First-principles data

PBE run on BiFeO2S [P4mm], neutral Bi-on-Fe antisite, 30-atom cell finished: net spin moment of the cell = 5 μB, largest spin moment on one atom = 3.378 μB
PBE+D3 run on tetragonal AlInHgTe₄ [I4̄], neutral Te-on-In antisite (Te(In)), 35-atom cell finished: net spin moment of the cell = 0.958 μB, largest spin moment on one atom = 0.154 μB
PBEsol run on rhombohedral BST 50/50 [R3m], substitutional P on the O site (P(O)) (5-fold site), 1 in 18 (remark: doubtful) finished: net spin moment of the cell = 0.200 μB, largest spin moment on one atom = 0.069 μB
PBEsol run on monoclinic TaLaBa₂O₆ [Pm], neutral La-on-Ba antisite (La(Ba)), 30-atom cell finished: net spin moment of the cell = 1 μB, largest spin moment on one atom = 0.057 μB